[HSE06 ΔSCF on r2SCAN geometries] a-Ga-Zn-O (cation ratio Ga:Zn = 1:2), Ga atom (neighbours O at 1.83, 1.84, 2.00 and 2.18 Å; H at 1.63 Å; nearest metal Ga at 2.93 Å; 1.63 Å from the defect) at an O vacancy holding two H (charge 0; as two H on metals; the missing O was bonded to 2 Ga and 1 Zn; nearest metals Zn at 1.7 Å, Ga at 2.3 Å, Ga at 2.3 Å, Zn at 3.4 Å and Ga at 3.4 Å) (remark: not checked against measurements; a learned potential made the glass): EB(Ga 2p) − ⟨EB(Ga 2p, defect-free film)⟩ = 0.06 eV
[HSE06 on r2SCAN geometries] amorphous In-Ga oxide (In:Ga = 1:2), O atom (neighbours Ga at 1.84 Å (which has 4 O), In at 2.10 Å (5 O), In at 2.12 Å (6 O); 3.93 Å from the defect) at an O vacancy holding one H (charge 0; as H on metal; the missing O was bonded to 1 In and 2 Ga; nearest metals Ga at 1.7 Å, Ga at 1.9 Å, Ga at 3.0 Å, Ga at 3.2 Å and In at 3.3 Å) (remark: a learned potential made the glass; it may ionize in a larger cell; this form is never the stable one in HSE06): s-projected atomic spin population (PAW sphere) = 0.007 electrons, p-electron spin moment of the atom within its PAW sphere = 0.040 electrons